dissociative attachment process e + SFCl → F + SCl⁻ in the gas phase by PBE0-D3(BJ)//ωB97X-D3(BJ) (remark: not checked against measurements) => Eth (thermochemical, 0 K) 1.08 eV
gas-phase ion-pair formation e⁻ + InH3(py) → InH2(py)⁺ + H⁻ + e⁻, py: pyridine by B2GP-PLYP-D3(BJ)//ωB97X-D3(BJ) (remark: not checked against measurements) => Eth (thermochemical, 0 K) 7.68 eV